Computed values

alpha-Al2O3 [R-3c], Ir on Al's site, charge +1, spin 1/2, about C3 symmetry, nucleus: O with 4 Al at 1.85 to 1.97 Å, 4.38 Å from the atom with the most spin, mean of 3 alike by PBEsol on HSE06 geometries → isotropic hyperfine parameter a for ¹⁷O -1.58 MHz, A_dip(¹⁷O) (A∥ = A_iso + 2A_dip) -0.76 MHz, ¹⁷O C_Q 2.21 MHz, local spin population from Voronoi analysis 0.004 electrons
monoclinic ZrO2 [P21/c], Pt on Zr's site, charge -1, spin 1/2, about C1 symmetry, nucleus: O with 3 Zr at 2.08 to 2.19 Å and 1 Pt at 2.29 Å, 2.29 Å from the atom with the most spin by DD-PBE0 on HSE06 geometries (remark: this charge is never the stable one) → isotropic hyperfine parameter a for ¹⁷O -94.4 MHz, A_dip(¹⁷O) (A∥ = A_iso + 2A_dip) -16.3 MHz, ¹⁷O C_Q -2.45 MHz, local spin population from Voronoi analysis 0.113 electrons
ordered Hf0.5Zr0.5O2 [Pc], La_Hf-N_O pair, polar orthorhombic phase, Hf and Zr in alternate (001) planes, charge +1, spin 1/2, on the O site with 2 Hf and 2 Zr at a mean 2.19 Å, about C1 symmetry, nucleus: O with 2 Hf at 2.03 to 2.21 Å and 1 Zr at 2.13 Å, 2.64 Å from the atom with the most spin by r²SCAN on HSE06 geometries (remark: this charge is never the stable one; in a test radical the isotropic part was over 25% off the all-electron value) → isotropic hyperfine parameter a for ¹⁷O -8.07 MHz, A_dip(¹⁷O) (A∥ = A_iso + 2A_dip) -5.42 MHz
monoclinic HfO2 [P21/c], Sn_Hf-Sn_Hf pair, charge -1, spin 1/2, about C1 symmetry, nucleus: O with 3 Hf at 2.12 to 2.20 Å and 1 Sn at 2.36 Å, 2.36 Å from the atom with the most spin by DD-PBE0 on HSE06 geometries (remark: this charge is never the stable one) → isotropic hyperfine parameter a for ¹⁷O -55.9 MHz, A_dip(¹⁷O) (A∥ = A_iso + 2A_dip) -8.81 MHz, local spin population from Voronoi analysis 0.070 electrons
alpha-quartz SiO2 [P3221], Ag_Si, charge +1, spin 1, about C1 symmetry, nucleus: O with 1 Si at 1.63 Å and 1 Ag at 1.89 Å, 2.88 Å from the atom with the most spin by PBEsol on HSE06 geometries (remark: a lower, rearranged state exists; may be spin-contaminated) → isotropic hyperfine parameter a for ¹⁷O -4.73 MHz, A_dip(¹⁷O) (A∥ = A_iso + 2A_dip) 7.72 MHz, ¹⁷O C_Q -6.30 MHz, local spin population from Voronoi analysis 0.125 electrons
tetragonal ZrSiO4 [I41/amd], Y_Zr, charge +1, spin 1, about C1 symmetry, nucleus: O with 1 Si at 1.67 Å, 1 Zr at 2.20 Å and 1 Y at 2.61 Å, with the most spin by DD-PBE0 on HSE06 geometries → isotropic hyperfine parameter a for ¹⁷O -26.3 MHz, A_dip(¹⁷O) (A∥ = A_iso + 2A_dip) -46.6 MHz, ¹⁷O C_Q -10.1 MHz, local spin population from Voronoi analysis 0.591 electrons
MgO [Fm-3m], Hf on Mg's site, charge +1, spin 1/2, about D4h symmetry, nucleus: O with 6 Mg at 2.08 to 2.11 Å, 4.71 Å from the atom with the most spin, mean of 8 alike by r²SCAN on HSE06 geometries (remark: in a test radical the isotropic part was over 25% off the all-electron value) → isotropic hyperfine parameter a for ¹⁷O -1.64 MHz, A_dip(¹⁷O) (A∥ = A_iso + 2A_dip) -0.23 MHz
cubic Y2O3, Al_Y-Ge_Y pair, charge 0, spin 1/2, on the Y site with 6 O at a mean 2.28 Å and the Y site with 6 O at a mean 2.28 Å, about C1 symmetry, nucleus: O with 3 Y at 2.16 to 2.23 Å, 2.63 Å from the atom with the most spin by HSE06 (remark: this charge is never the stable one) → isotropic hyperfine parameter a for ¹⁷O -40.6 MHz, A_dip(¹⁷O) (A∥ = A_iso + 2A_dip) -9.63 MHz, ¹⁷O C_Q -1.90 MHz, asymmetry parameter η 0.12, local spin population from Voronoi analysis 0.074 electrons, spin-up minus spin-down s occupation in the atom's PAW sphere 0.005 electrons
rutile GeO2 [P42/mnm], Sb_Ge-v_Ge pair, charge -2, spin 1/2, about C1 symmetry, nucleus: O with 3 Ge at 1.86 to 1.92 Å, 2.56 Å from the atom with the most spin by HSE06 → isotropic hyperfine parameter a for ¹⁷O -4.34 MHz, A_dip(¹⁷O) (A∥ = A_iso + 2A_dip) -4.12 MHz, ¹⁷O C_Q 7.61 MHz, asymmetry parameter η 0.09, local spin population from Voronoi analysis 0.019 electrons, spin-up minus spin-down s occupation in the atom's PAW sphere 0.001 electrons
hexagonal La2O3 [P-3m1], Al on La's site next to F on O's site, charge 0, spin 1/2, on the O site with 6 La at a mean 2.73 Å, about C1 symmetry, nucleus: O with 4 La at 2.33 to 2.39 Å, 2.39 Å from the atom with the most spin by PBEsol on HSE06 geometries (remark: the cell is far too small for this state) → isotropic hyperfine parameter a for ¹⁷O -0.03 MHz, A_dip(¹⁷O) (A∥ = A_iso + 2A_dip) -2.99 MHz, ¹⁷O C_Q 0.74 MHz, local spin population from Voronoi analysis 0.063 electrons
HfSiO4 [I41/amd], P on Si's site next to Y on Hf's site, charge +1, spin 1/2, about Cs symmetry, nucleus: O with 1 Si at 1.59 Å, 1 Hf at 2.12 Å and 1 Y at 2.35 Å, 2.52 Å from the atom with the most spin by DD-PBE0 on HSE06 geometries → isotropic hyperfine parameter a for ¹⁷O -1.18 MHz, A_dip(¹⁷O) (A∥ = A_iso + 2A_dip) -4.76 MHz, ¹⁷O C_Q -3.10 MHz, local spin population from Voronoi analysis 0.027 electrons
β-Ga2O3 [C2/m], Rh on Ga's site, charge +2, spin 1, on the Ga site with 6 O at a mean 2.00 Å, about Cs symmetry, nucleus: O with 3 Ga at 1.92 to 2.10 Å and 1 Rh at 2.01 Å, 2.01 Å from the atom with the most spin, mean of 2 alike by DD-PBE0 on HSE06 geometries → isotropic hyperfine parameter a for ¹⁷O 0.34 MHz, A_dip(¹⁷O) (A∥ = A_iso + 2A_dip) -2.68 MHz, ¹⁷O C_Q -4.06 MHz, local spin population from Voronoi analysis 0.011 electrons
tetragonal SrTiO3 [I4/mcm], Na_Sr-Sc_Ti pair, charge -1, spin 1/2, about C1 symmetry, nucleus: O with 2 Ti at 1.92 to 2.01 Å and 2 Sr at 2.65 to 2.71 Å, 2.7 Å from the atom with the most spin by HSE06 (remark: this charge is never the stable one; some of the distortion may be the host's own) → isotropic hyperfine parameter a for ¹⁷O -5.71 MHz, A_dip(¹⁷O) (A∥ = A_iso + 2A_dip) -6.70 MHz, ¹⁷O C_Q -1.45 MHz, asymmetry parameter η 0.62, local spin population from Voronoi analysis 0.037 electrons, spin-up minus spin-down s occupation in the atom's PAW sphere 0.001 electrons
ZnO, Ag_Zn-N_O pair, charge 0, spin 1, about C1 symmetry, nucleus: O with 3 Zn at 1.93 to 1.94 Å and 1 Ag at 2.25 Å, 3.44 Å from the atom with the most spin by PBEsol on HSE06 geometries (remark: the ground state is unsure) → isotropic hyperfine parameter a for ¹⁷O -6.06 MHz, A_dip(¹⁷O) (A∥ = A_iso + 2A_dip) -4.70 MHz, ¹⁷O C_Q 1.06 MHz, local spin population from Voronoi analysis 0.070 electrons
rutile SnO2 [P42/mnm], Ca on Sn's site, charge +1, spin 3/2, about Cs symmetry, nucleus: O with 3 Sn at 2.04 to 2.12 Å, 2.8 Å from the atom with the most spin, mean of 2 alike by r²SCAN on HSE06 geometries (remark: the ground state is unsure; in a test radical the isotropic part was over 25% off the all-electron value) → isotropic hyperfine parameter a for ¹⁷O -2.87 MHz, A_dip(¹⁷O) (A∥ = A_iso + 2A_dip) 2.23 MHz
bixbyite In2O3 [Ia-3], Mo_In-F_i pair, charge 0, spin 1, on the In site with 6 O at a mean 2.19 Å, about C1 symmetry, nucleus: O with 1 Mo at 1.96 Å and 2 In at 2.10 to 2.17 Å, 1.96 Å from the atom with the most spin by r²SCAN on HSE06 geometries (remark: in a test radical the isotropic part was over 25% off the all-electron value) → isotropic hyperfine parameter a for ¹⁷O -3.22 MHz, A_dip(¹⁷O) (A∥ = A_iso + 2A_dip) -2.75 MHz